low-density a-InGaZnO₄ model with ρ = 5.53 g·cm⁻³, O atom (bonded to 1 In and 2 Ga at 1.81 to 2.15 Å), defect-free, melt-quenched sample 5 by LAK on r2SCAN geometries (remark: such values missed their lab check; a learned potential made the glass) => ¹⁷O quadrupole coupling C_Q (eQV_zz/h) 5.17 MHz